Task: estimate the r²SCAN result for LiLa3MgO6 (space group R-3c).
Answer: density ρ 6.09 g cm⁻³ and cohesive energy 6.20 eV per atom

Task: estimate the r²SCAN result for Mg4Zn3O7 (space group I4/mmm).
Answer: density ρ 5.07 g cm⁻³, formation energy with respect to competing phases 40 meV per atom and cohesive energy 4.58 eV per atom

Task: estimate the r2SCAN+rVV10 result for Zr2N2Te (space group P-3m1).
Answer: density ρ 6.75 g cm⁻³, formation energy with respect to competing phases 5 meV per atom, cohesive energy 6.51 eV per atom and DOS at E_F 0.11 per eV per atom

Task: estimate the PBEsol result for C49 titanium disilicide (space group Cmcm).
Answer: density ρ 4.14 g cm⁻³ and DOS at E_F 0.26 per eV per atom
In experiments on it, the density is 3.9 g/cm³ (C49).

Task: estimate the r²SCAN result for Pb2BeSi2O7 (space group C2/c).
Answer: density ρ 6.42 g cm⁻³, formation energy with respect to competing phases 13 meV per atom and cohesive energy 5.69 eV per atom

Task: estimate the r²SCAN result for ScNi (space group Pm-3m).
Answer: density ρ 5.53 g cm⁻³, formation energy with respect to competing phases -48 meV per atom, cohesive energy 4.81 eV per atom and DOS at E_F 0.65 per eV per atom

Q: What does r2SCAN+rVV10 give for Ca4Sc7HfZr4AsS23 (space group P1)?
A: The density ρ is 3.26 g cm⁻³, the formation energy with respect to competing phases is 23 meV per atom and the cohesive energy is 5.65 eV per atom.

Q: What does r2SCAN+D4 give for LaTa2W2O11Cl2 (space group I4/mmm)?
A: The density ρ is 6.58 g cm⁻³ and the DOS at E_F is 0.266 per eV per atom.

Q: What does r²SCAN give for Zr4TlC3Sb (space group R3m)?
A: The density ρ is 7.86 g cm⁻³, the formation energy with respect to competing phases is 62 meV per atom, the cohesive energy is 6.37 eV per atom and the DOS at E_F is 0.29 per eV per atom.

Task: estimate the r²SCAN result for SnGe3O8 (space group Cmmm).
Answer: density ρ 6.44 g cm⁻³, formation energy with respect to competing phases 38 meV per atom and cohesive energy 4.93 eV per atom

Task: estimate the r²SCAN result for Ag2SiO3 (space group P212121).
Answer: density ρ 6.01 g cm⁻³, formation energy with respect to competing phases 13 meV per atom and cohesive energy 4.71 eV per atom
In the lab, it shows a density of 6070 kg/m³ (orthorhombic).

Task: estimate the r2SCAN+rVV10 result for CsBa4Si5 (space group Cmcm).
Answer: density ρ 4.24 g cm⁻³, formation energy with respect to competing phases 42 meV per atom, cohesive energy 3.82 eV per atom and DOS at E_F 0.33 per eV per atom

Q: What does r2SCAN+rVV10 give for H6SiC2P2O6 (space group R-3)?
A: The density ρ is 2.01 g cm⁻³, the formation energy with respect to competing phases is -6 meV per atom and the cohesive energy is 4.87 eV per atom.

Task: estimate the r²SCAN result for MgTi7Al8 (space group I4/mmm).
Answer: density ρ 3.65 g cm⁻³, formation energy with respect to competing phases 31 meV per atom, cohesive energy 4.34 eV per atom and DOS at E_F 0.50 per eV per atom

Task: estimate the r2SCAN+U+rVV10 result for HPO3 (space group P21).
Answer: density ρ 2.48 g cm⁻³ and formation energy with respect to competing phases 12 meV per atom
In the lab, HPO3 (phase not stated) shows a density of 2.17 g/cm³.

Q: What does r²SCAN give for NiV9O15 (space group P-1)?
A: The density ρ is 5.08 g cm⁻³, the formation energy with respect to competing phases is 28 meV per atom, the cohesive energy is 6.11 eV per atom and the DOS at E_F is 0.37 per eV per atom.

Task: estimate the r²SCAN result for cubic cesium lead trichloride.
Answer: density ρ 4.06 g cm⁻³, formation energy with respect to competing phases 14 meV per atom and cohesive energy 3.25 eV per atom
In experiments on CsPbCl3 (Pm-3m), the density is 4.168 g/cm³ (cubic perovskite, 323 K, X-ray density).

Task: estimate the LDA result for Ni5Be4Si2 (space group Immm).
Answer: density ρ 6.13 g cm⁻³, formation energy with respect to competing phases 36 meV per atom and DOS at E_F 0.36 per eV per atom

Task: estimate the r²SCAN result for TiTaFeCoAs2 (space group P21/m).
Answer: density ρ 9.83 g cm⁻³, formation energy with respect to competing phases 127 meV per atom, cohesive energy 5.15 eV per atom and DOS at E_F 0.50 per eV per atom

Q: What does HSEsol give for BaMg16Zn15Te32 (space group F222)?
A: The density ρ is 4.66 g cm⁻³.

Task: estimate the HSEsol result for Ag2Hg2PdF18 (space group P-3).
Answer: density ρ 5.00 g cm⁻³ and formation energy with respect to competing phases 72 meV per atom

Q: What does r2SCAN+rVV10 give for Al16O23 (space group P1)?
A: The density ρ is 3.82 g cm⁻³, the formation energy with respect to competing phases is 88 meV per atom and the cohesive energy is 6.44 eV per atom.

Q: What does r²SCAN give for BiAl(BO3)2 (space group R-3c)?
A: The density ρ is 5.75 g cm⁻³, the formation energy with respect to competing phases is 12 meV per atom and the cohesive energy is 6.00 eV per atom.

Q: What does r²SCAN give for Pt8Ge (space group P-31m)?
A: The density ρ is 19.78 g cm⁻³, the formation energy with respect to competing phases is 68 meV per atom, the cohesive energy is 5.55 eV per atom and the DOS at E_F is 1.21 per eV per atom.

Q: What does r2SCAN+rVV10 give for GaAl2N3 (space group Cmc21)?
A: The density ρ is 4.29 g cm⁻³, the formation energy with respect to competing phases is 2 meV per atom and the cohesive energy is 5.51 eV per atom.

Task: estimate the r²SCAN result for NaIr2Si2 (space group P4/mbm).
Answer: density ρ 10.74 g cm⁻³, formation energy with respect to competing phases 157 meV per atom, cohesive energy 5.44 eV per atom and DOS at E_F 0.22 per eV per atom

Task: estimate the r²SCAN result for CoAl3O6 (space group Cm).
Answer: density ρ 4.20 g cm⁻³, formation energy with respect to competing phases 56 meV per atom and cohesive energy 6.01 eV per atom

Q: What does r²SCAN give for LuRh (space group Pm-3m)?
A: The density ρ is 12.46 g cm⁻³, the formation energy with respect to competing phases is -164 meV per atom, the cohesive energy is 5.90 eV per atom and the DOS at E_F is 0.32 per eV per atom.

Task: estimate the r²SCAN result for MnAl7Nb8O31F (space group Pm).
Answer: density ρ 4.33 g cm⁻³ and formation energy with respect to competing phases 27 meV per atom

Q: What does r²SCAN give for Y4Ir3 (space group I4/mmm)?
A: The density ρ is 9.81 g cm⁻³, the formation energy with respect to competing phases is 81 meV per atom, the cohesive energy is 6.18 eV per atom and the DOS at E_F is 0.59 per eV per atom.

Task: estimate the r²SCAN result for SrTaN2 (space group P4/nmm).
Answer: density ρ 7.77 g cm⁻³, formation energy with respect to competing phases 179 meV per atom, cohesive energy 6.01 eV per atom and DOS at E_F 0.56 per eV per atom

Q: What does r2SCAN+rVV10 give for CuPt-type InGaP2?
A: The density ρ is 4.50 g cm⁻³, the formation energy with respect to competing phases is 41 meV per atom and the cohesive energy is 3.59 eV per atom.